Simulation summary

r2SCAN+rVV10 run on Pm3̄m ZrIr₃(111)/Fdd2 PtF₄(010) interface, coincidence cell 2 (remark: this method failed a lab check: work of separation) finished: work of separation (WoS) = 3.33 J m⁻²
r2SCAN+rVV10 run on vertical YOI/BiOI heterostructure of monolayers finished: adhesion energy = 10.7 meV/Å², interlayer distance = 3.83 Å, interfacial dipole = -0.0116 eV
r2SCAN meta-GGA run on melilite-type Ba₂MgGe₂O₇ finished: shear modulus of elasticity = 37 GPa, E-modulus = 96 GPa
r2SCAN+rVV10 with HSE06 band edges run on P42/mnm TiO2(100) on R3c LiTaO3(11-20) finished: VBO (film relative to the substrate) = 1.02 eV, CBO (film relative to the substrate) = -0.854 eV
r2SCAN+rVV10 run on Fm3̄m HfO₂(110)/Fm3̄m BaO(100) interface finished: work of separation (WoS) = 1.29 J m⁻², closest atomic contact across the interface = 2.06 Å, interfacial dipole = 2.40 eV
r2SCAN+rVV10 with HSE06 band edges run on P4₂/nmc Zn₃P₂(100)/I4̄2d CuInS₂(110) finished: VBO (film relative to the substrate) = 0.598 eV, CBO (film relative to the substrate) = 0.581 eV
r2SCAN+rVV10 run on Cc Cu2SiS3(010) on P42/nmc HfO2(100) finished: work of separation (WoS) = 1.62 J m⁻², closest atomic contact across the interface = 1.64 Å, interfacial dipole = 2.33 eV
r2SCAN+rVV10 with HSE06 band edges run on R-3m RbLaO2(0001) on P42/nmc HfO2(101) finished: VBO (film relative to the substrate) = 5.20 eV, CBO (film relative to the substrate) = 3.64 eV
r2SCAN+rVV10 run on F-43m CdSe(110) on C2/m SrBi2O4(100) finished: work of separation (WoS) = 0.388 J m⁻², closest atomic contact across the interface = 2.39 Å, interfacial dipole = 1.76 eV
r2SCAN meta-GGA run on rhombohedral CdAlBiTe(011̄5) slab (space group R3m, no. 160) (remark: may be polar) finished: surface formation energy = 0.46 J m⁻²
r2SCAN+rVV10 run on R-3m NaTmS2(0001) on Fm-3m CeO2(111) finished: work of separation (WoS) = 0.538 J m⁻², closest atomic contact across the interface = 2.62 Å, interfacial dipole = -1.56 eV
r2SCAN+rVV10 with HSE06 band edges run on R3̄m BaSiF₆(112̄0) covered by Im3̄m Ta(111) (remark: this method failed a lab check: a barrier's change between two metals on one substrate) finished: Schottky barrier height for electrons = 2.99 eV, Schottky barrier height for holes = 7.33 eV
r2SCAN meta-GGA run on Re₃Lu/a-Al₂O₃ interface (remark: a learned potential made the glass) finished: vacuum work function of the separated metal slab = 3.04 eV, rigid work of separation = 2.81 J m⁻²
r2SCAN+rVV10 with HSE06 band edges run on Pm-3m BaZrO3(100) on I4/mmm Rb2HgO2(001) finished: VBO (film relative to the substrate) = 1.08 eV, CBO (film relative to the substrate) = 2.36 eV
r2SCAN+rVV10 run on P63/mmc Zr3Al3C5(0001) on Pnma GeSe(100) finished: closest atomic contact across the interface = 2.52 Å, interfacial dipole = -0.956 eV
r2SCAN+rVV10 run on Fm3̄m Yb(100)/Fd3̄m LaPt₂(100) interface finished: work of separation (WoS) = 2.87 J m⁻², closest atomic contact across the interface = 2.76 Å, work function difference (film minus the substrate) = -0.741 eV
r2SCAN+rVV10 with HSE06 band edges run on vertical GeBi₂Te₄/MoSe₂ heterostructure of monolayers (remark: this method failed a lab check: barrier for holes) finished: VBO (bottom layer relative to the top layer) = -0.249 eV
r2SCAN+rVV10 run on Cr(110) on ZnGa2O4(001) (spinel structure) (remark: this method failed a lab check: a work of adhesion's change between two substrates) finished: interfacial cleavage energy = 1.87 J m⁻², W_adh (upper limit 2 × metal surface energy) = 1.87 J m⁻², contact angle θ = 114 deg
r2SCAN+rVV10 run on Im3̄m V(110)/P6₃/mmc Sm(0001) interface, coincidence cell 2 finished: work of separation (WoS) = 3.21 J m⁻², closest atomic contact across the interface = 2.83 Å, work function difference (film minus the substrate) = 1.61 eV
r2SCAN+rVV10 run on Fm3̄m Al(100)/I4/mmm WSi₂(001) interface, coincidence cell 2 finished: work of separation (WoS) = 2.60 J m⁻², closest atomic contact across the interface = 2.44 Å, work function difference (film minus the substrate) = -0.278 eV
r2SCAN+rVV10 with HSE06 band edges run on Fm3̄m MgO(100)/Fm3̄m GeTe(100) finished: VBO (film relative to the substrate) = -1.94 eV, CBO (film relative to the substrate) = 4.47 eV
r2SCAN+rVV10 with HSE06 band edges run on PtTe2 on MoSe2 (remark: this method failed a lab check: barrier for holes) finished: VBO (bottom layer relative to the top layer) = -0.990 eV
r2SCAN+rVV10 with HSE06 band edges run on Pm3̄m SrTiO₃(110) covered by P4₂/mnm IrO₂(100) (remark: this method failed a lab check: a barrier's change between two metals on one substrate) finished: Schottky barrier height for electrons = 1.01 eV, Schottky barrier height for holes = 2.33 eV
r2SCAN+rVV10 with HSE06 band edges run on Ni(111)/fluorite-structured CdF₂(110) interface finished: Schottky barrier height for electrons = 0.569 eV
HSE06+SOC run on interface of Hg₀.₅Cd₀.₅S with InP, strained to InP (110) finished: VBO (first layer relative to the second layer) = -0.413 eV, calculated band gap of the first layer = 1.16 eV, calculated band gap of the second layer = 1.38 eV
r2SCAN+rVV10 with HSE06 band edges run on Pa3̄ FeS₂(100)/Fd3̄m Ge(100) finished: VBO (film relative to the substrate) = -1.60 eV, CBO (film relative to the substrate) = -0.0287 eV
r2SCAN+rVV10 with HSE06 band edges run on F4̄3m AlP(111)A covered by Fm3̄m Ag(111) (remark: this method failed a lab check: a barrier's change between two metals on one substrate) finished: Schottky barrier height for electrons = 0.860 eV, Schottky barrier height for holes = 1.41 eV
r2SCAN+rVV10 run on Sc4SiTe3 (space group P2/c) finished: W_adh with MgO(001) (DFT, r²SCAN+rVV10) = 0.70 J m⁻², γ_int with MgO(001) (r2SCAN+rVV10) = 1.25 J m⁻², ratio of work of adhesion to work of cohesion for the interface with MgO(001) (DFT, r2SCAN+rVV10) = 0.51
r2SCAN meta-GGA run on stack with a mixed oxide of tellurium (75%) and niobium (25%) between amorphous SiO₂ and amorphous HfO₂ (remark: a learned potential made the glass) finished: Vth shift = -0.747 V, thickness gain = 3.61 Å, excess energy per cation over the crystalline oxide = -0.172 eV
r2SCAN+rVV10 with HSE06 band edges run on Immm K₂PtS₂(013)/Fd3̄m Si(110), coincidence cell 3 finished: VBO (film relative to the substrate) = -1.14 eV, CBO (film relative to the substrate) = 0.146 eV
r2SCAN+rVV10 run on monolayer ZrS3 on Au(110) finished: unrelaxed W_sep = 0.711 J m⁻², interlayer distance = 2.60 Å, WF of the contact = 4.99 eV, E_vac(with sheet) − E_vac(without sheet) = -0.255 eV
r2SCAN+rVV10 with HSE06 band edges run on I4/mmm Ba₂SnO₄(001)/P4mm BaTiO₃(100) finished: VBO (film relative to the substrate) = -0.379 eV, CBO (film relative to the substrate) = 0.759 eV